crystal, space group, system, theory, remark, result
rhombohedral LaCuO3, -, +1.2% uniaxial strain along [11-20], HSE06, doubtful: it relaxed to a cell whose proportions differ from the given one's by over 8%, calculated band gap 0.69 eV
SiN2, Pa-3, +1.2% biaxial strain in the (001) plane, PBEsol, -, "energy relative to the unstrained cell 5.263 meV/atom; mean in-plane stress, positive in tension 9.360 GPa"
Al3PSb2, "P3m1, #156", "+1.6% uniaxial strain along [0001], other dimensions held", r2SCAN, -, "energy relative to the unstrained cell 2.730 meV/atom; uniaxial stress, positive in tension 2.053 GPa"
RbTlO2, R-3m, -, WC, -, volume 16.9 Å³ per atom
Hg4Se3S, "Amm2, #38", at 1 GPa, r2SCAN, -, volume 29.5 Å³ per atom
Al4SbP3, P21, -, PBEsol, without LO-TO splitting, highest zone-center phonon frequency 427 cm⁻¹
intermetallic Ru2Rh, "I4/mmm, #139", -, PBEsol, -, "resistivity times mean free path, ρλ (in the basal plane) 4.045 10⁻¹⁶ Ω m²; resistivity times mean free path, ρλ (along c) 6.886 10⁻¹⁶ Ω m²"
FrTl2NbS4 (francium thallium niobium sulfide), "I-42m, #121", -, TASK, -, mean electron effective mass 1.56 electron masses
intermetallic Ti2NbZn, "I4/mmm, #139", -, HSE06, -, density of states within about 0.2 eV of the Fermi level 0.777 states/eV per atom; mean Fermi velocity 3.666 10⁵ m/s
intermetallic SrPtZn, "P63/mmc, #194", -, PBEsol, -, bulk modulus 66 GPa
intermetallic V5Pd, "Cmmm, #65", -, LDA, -, density of states within about 0.2 eV of the Fermi level 0.931 states/eV per atom
intermetallic Mo2Al3, "Fdd2, #43", -, MS2, doubtful: it includes the strain energy of another functional's geometry, formation energy -0.10 eV per atom